Calculated properties

According to PBEsol ΔSCF on r²SCAN+rVV10 geometries, a surface Ga atom (bonded to 4 O, and to Cl of the adsorbate; 2.0 Å below the adsorbate-free surface's top heavy atom) beside reacted TaCl5 (split into Cl4Ta (on In and O) and Cl (on Ga)) on amorphous InGaZnO4 with 6.9 OH per nm² (coverage 0.86 per nm²) (remark: its lab check passed, but had no case like this; one small patch, and a learned potential made the glass; the surface is metastable, as it has a lower form; other products may be lower) has a Ga 2p3/2 CLS relative to the substrate component of 0.25 eV.